At the r2SCAN level, NaSrVS4 [P21/m] shows a formation energy per atom of -1.5 eV/atom.

At the HSE06 level, Ba3Ho2Cu2PtO10 [C2/m] (remark: 4f moments left out) shows a largest absolute integrated magnetization in any Cu atomic sphere of 0.69 μ_B.

At the r2SCAN level, Zn₆YSr₅ [#65] shows an imaginary part of the dielectric constant due to interband transitions at 3 eV of 5.3 and an imaginary part of the dielectric constant due to interband transitions at 5 eV of 4.4.

At the r²SCAN+U+rVV10 level, AuFe₂Cl₆ [#5] shows a valence band edge splitting ΔE_v between spin channels of 0.09 eV and a conduction band edge splitting ΔE_c between spin channels of 1.64 eV.

At the r2SCAN level, In₃ZnNb₁₂ [#47] shows a density of states at the Fermi level of 1.28 per eV per atom.

According to r2SCAN, K4TlF5 [Immm] has a 3p-projected electron count per K site in the occupied bands of 6.0, a normalized first moment of the occupied K 3p projected density of states about the VBM of -11.74 eV, a 6s-projected electron count per Tl site in the occupied bands of 1.8, a normalized first moment of the occupied Tl 6s projected density of states about the VBM of -3.02 eV, a 6p-projected electron count per Tl site in the occupied bands of 0.5 and a normalized first moment of the occupied Tl 6p projected density of states about the VBM of -2.99 eV.

At the r2SCAN level, Al₃CuCa₂ [#194] shows a 3d-projected electron count per Cu site in the occupied bands of 9.7, an occupied Cu 3d band center relative to the Fermi level of -3.32 eV, a 3p-projected electron count per Al site in the occupied bands of 2.8 and an occupied Al 3p band center relative to the Fermi level of -2.65 eV.

According to r2SCAN, Al₂PdNi [#123] has a real dielectric function ε_1(633 nm) of -2.1 and an imaginary part of the dielectric constant at a wavelength of 633 nm of 4.8.